Crystal & Symmetry & Case & Theory & Remark & D(E) averaged from about 0.2 eV below to about 0.2 eV above E$_F$ [states/eV per atom] \\
\hline
VRh3 & Pm-3m & (311) surface, 6.8 Å film & HSE12s & - & 0.704 \\
tetragonal LaYBi(100) slab & P4/nmm, No. 129 & 4.6 Å thick layer & r2SCAN+SOC & - & 1.391 \\
cubic YAuAgAl(110) slab & F$\bar{4}$3m, No. 216 & 4.8 Å thick layer & DFT-r2SCAN & doubtful & 0.352 \\
tetragonal Ta$_2$Nb(100) slab & I4/mmm, No. 139 & 9.8 Å thick layer & vdW-DF-cx & - & 0.851 \\
orthorhombic Ti$_2$TaAl$_3$ & Cmmm, No. 65 & - & MS-B86bl & - & 0.631 \\
hexagonal Sc$_3$RhAl$_3$Si$_2$(10$\bar{1}$0) slab & P$\bar{6}$2m, No. 189 & 11.4 Å thick layer & vdW-DF-cx & - & 0.440 \\
tetragonal LaFeCoB$_2$(100) slab & I$\bar{4}$m2, No. 119 & 5.4 Å thick layer & vdW-DF-C09 & - & 0.828 \\
tetragonal Co$_4$PdAl$_5$(110) slab & P4/mmm, No. 123 & 7.9 Å thick layer & DFT-r2SCAN & - & 0.688 \\